Calculated properties

With r²SCAN, we obtain for orthorhombic calcium selenate (Imma, No. 74) a ρ_calc of 3.68 g/cc, an energy relative to competing phases of 35 meV/atom and an E_coh per atom of 4.44 eV per atom. Experiment gives CaSeO4 (tetragonal, I41/a) a density of 3.93 g/cm³.
With r²SCAN, we obtain for orthorhombic O8Os3Ti (Immm, No. 71) a ρ_calc of 9.67 g/cc, an E_coh per atom of 5.89 eV per atom and a D(EF) of 0.441 per eV per atom.
With r2SCAN+rVV10, we obtain for monoclinic AlC (C2/m, No. 12) a ρ_calc of 2.87 g/cc, an energy relative to competing phases of 252 meV/atom, an E_coh per atom of 5.67 eV per atom and a D(EF) of 0.24 per eV per atom.
Calculations on NbCo2 (P4/mmm) with r2SCAN+rVV10 yield a ρ_calc of 8.86 g/cc, an energy relative to competing phases of 66 meV/atom, an E_coh per atom of 5.60 eV per atom and a D(EF) of 0.52 per eV per atom.
With r2SCAN+rVV10, we obtain for monoclinic AuF5Fe (C2/c, No. 15) a ρ_calc of 5.82 g/cc, an energy relative to competing phases of 79 meV/atom and an E_coh per atom of 3.76 eV per atom.
Calculations on Hg4SiO4 (I41/a) with r2SCAN+rVV10 yield a ρ_calc of 9.71 g/cc and an E_coh per atom of 3.34 eV per atom.
With r2SCAN+rVV10, we obtain for monoclinic CoMnSe3 (C2/m, No. 12) a ρ_calc of 6.30 g/cc, an energy relative to competing phases of 74 meV/atom, an E_coh per atom of 3.83 eV per atom and a D(EF) of 0.24 per eV per atom.
Calculations on monoclinic Al5Be4O16V3 (Pm, No. 6) with r2SCAN+U yield a ρ_calc of 3.97 g/cc and an energy relative to competing phases of 5 meV/atom.
Calculations on triclinic Ba2HfNbTe6 (P1, No. 1) with r²SCAN yield a ρ_calc of 6.24 g/cc, an energy relative to competing phases of 56 meV/atom and an E_coh per atom of 4.30 eV per atom.
With r²SCAN, we obtain for tetragonal LiMnOs3 (P4/nmm, No. 129) a ρ_calc of 13.93 g/cc, an energy relative to competing phases of 133 meV/atom, an E_coh per atom of 5.74 eV per atom and a D(EF) of 0.71 per eV per atom.
Calculations on monoclinic In2N5NbZn2 (P21, No. 4) with r²SCAN yield a ρ_calc of 6.35 g/cc and an energy relative to competing phases of 11 meV/atom.
With r2SCAN+rVV10, we obtain for monoclinic HfNb2O7 (P21/c, No. 14) a ρ_calc of 6.73 g/cc, an energy relative to competing phases of 13 meV/atom and an E_coh per atom of 7.22 eV per atom.
Calculations on FeCrV2O8 (P1) with r2SCAN+U yield a ρ_calc of 4.56 g/cc and an energy relative to competing phases of 82 meV/atom.
With r²SCAN, we obtain for monoclinic antimony tetroxide (Cm, No. 8) (NSP calculation) a ρ_calc of 5.17 g/cc and an E_coh per atom of 4.10 eV per atom. In experiments on SbO2 (phase not stated), the density is 6.64 g/cm³ (artificial, from specific gravity) and the cohesive energy is 4.1853 eV per atom (0 K).
With r²SCAN, we obtain for MgScHfTiO6 (R3) a ρ_calc of 5.73 g/cc, an energy relative to competing phases of 71 meV/atom and an E_coh per atom of 6.80 eV per atom.
With r2SCAN+rVV10, we obtain for orthorhombic SbSe4Y (Pnma, No. 62) a ρ_calc of 5.38 g/cc, an energy relative to competing phases of 11 meV/atom and an E_coh per atom of 4.03 eV per atom.
With r²SCAN, we obtain for rhombohedral GaO2Y (R-3m, No. 166) a ρ_calc of 5.08 g/cc, an energy relative to competing phases of 496 meV/atom and an E_coh per atom of 5.54 eV per atom.
Calculations on tetragonal SiTi2Zr (P42/n, No. 86) with r²SCAN yield a ρ_calc of 4.95 g/cc, an energy relative to competing phases of 109 meV/atom, an E_coh per atom of 5.45 eV per atom and a D(EF) of 0.69 per eV per atom.
With r²SCAN, we obtain for cubic MnMo4W3 (Im-3m, No. 229) a ρ_calc of 13.29 g/cc, an energy relative to competing phases of 51 meV/atom, an E_coh per atom of 6.16 eV per atom and a D(EF) of 0.51 per eV per atom.
With r2SCAN+rVV10, we obtain for orthorhombic GaP3Y2 (Pmn21, No. 31) a ρ_calc of 4.27 g/cc, an energy relative to competing phases of 48 meV/atom, an E_coh per atom of 5.11 eV per atom and a D(EF) of 0.05 per eV per atom.
With r²SCAN, we obtain for ScIr3B (Pm-3m) a ρ_calc of 15.05 g/cc, an energy relative to competing phases of 92 meV/atom, an E_coh per atom of 7.02 eV per atom and a D(EF) of 0.42 per eV per atom.
With r²SCAN, we obtain for T2-Al2C2Mg a ρ_calc of 2.98 g/cc, an energy relative to competing phases of -35 meV/atom and an E_coh per atom of 5.01 eV per atom.
Calculations on orthorhombic Co3ThY (Immm, No. 71) with r²SCAN yield a ρ_calc of 8.19 g/cc, an energy relative to competing phases of 60 meV/atom, an E_coh per atom of 4.94 eV per atom and a D(EF) of 0.77 per eV per atom.
Calculations on orthorhombic MnPr2Te5Tl (Pmmn, No. 59) with r²SCAN yield a ρ_calc of 6.57 g/cc, an energy relative to competing phases of 50 meV/atom and a D(EF) of 0.07 per eV per atom.
With r²SCAN, we obtain for Ag2CdGeO4 (Pc) a ρ_calc of 6.47 g/cc, an energy relative to competing phases of 48 meV/atom and an E_coh per atom of 3.80 eV per atom.
With r2SCAN+rVV10, we obtain for triclinic FMoO5V (P1, No. 1) a ρ_calc of 4.26 g/cc and an E_coh per atom of 5.60 eV per atom.
Calculations on orthorhombic Cu2GeNiP4 (Pmn21, No. 31) with r2SCAN+rVV10 yield a ρ_calc of 5.20 g/cc, an energy relative to competing phases of 157 meV/atom, an E_coh per atom of 4.02 eV per atom and a D(EF) of 0.27 per eV per atom.
With r²SCAN, we obtain for Mn3Sb2 (P-4m2) a ρ_calc of 5.29 g/cc and an E_coh per atom of 3.08 eV per atom.
With r²SCAN, we obtain for monoclinic C4Nb5Ti (C2/m, No. 12) a ρ_calc of 7.24 g/cc, an energy relative to competing phases of 46 meV/atom, an E_coh per atom of 7.39 eV per atom and a D(EF) of 0.38 per eV per atom.
With r²SCAN, we obtain for orthorhombic CuHo2O4 (Cmce, No. 64) a ρ_calc of 8.85 g/cc and an energy relative to competing phases of 12 meV/atom.
Calculations on orthorhombic Ga3LaO6 (Pnma, No. 62) with r²SCAN yield a ρ_calc of 6.50 g/cc, an energy relative to competing phases of 64 meV/atom and an E_coh per atom of 5.41 eV per atom.
With r²SCAN, we obtain for tetragonal AgK5S2 (I4/mcm, No. 140) a ρ_calc of 2.10 g/cc, an energy relative to competing phases of 121 meV/atom and an E_coh per atom of 2.46 eV per atom.